Calculated properties

crystal & case & theory & remark & result \\
\hline
freestanding Hf$_{0.5}$Zr$_{0.5}$O$_{2}$ membrane with (001) faces and 4 cation layers, derived from the polar oIII polymorph (Pca2_1) & polar axis c, Hf and Zr in alternate planes, with 1 × (F⁻ added on the positive face and O replaced by F on the negative face) per 26 Å² cell & r2SCAN+rVV10 & not checked against measurements & mean bond length of F bound to 1 cation (at the polarization's positive face) 2.06 Å; mean Bader charge of F bound to 1 cation (at the polarization's positive face) -0.78 e; mean bond length of O bound to 2 cations (at the polarization's positive face) 1.98 Å; mean Bader charge of O bound to 2 cations (at the polarization's positive face) -1.27 e; mean bond length of O bound to 4 cations (at the polarization's positive face) 2.18 Å; mean Bader charge of O bound to 4 cations (at the polarization's positive face) -1.35 e \\
a free-standing (011) film of 8 cation layers cut from polar orthorhombic (Pca21) HfO2 & polar axis c, 1×2 cell, with 3 × (F⁻ added on the positive face and O replaced by F on the negative face) per 74 Å² cell & r2SCAN+rVV10 & not checked against measurements; it may have no barrier to the lower form; only metastable & mean bond length of F bound to 1 cation (at the polarization's positive face) 1.91 Å; mean Bader charge of F bound to 1 cation (at the polarization's positive face) -0.70 e; mean bond length of F bound to 2 cations (at the polarization's positive face) 2.17 Å; mean Bader charge of F bound to 2 cations (at the polarization's positive face) -0.77 e; mean bond length of O bound to 2 cations (at the polarization's positive face) 2.00 Å; mean Bader charge of O bound to 2 cations (at the polarization's positive face) -1.27 e \\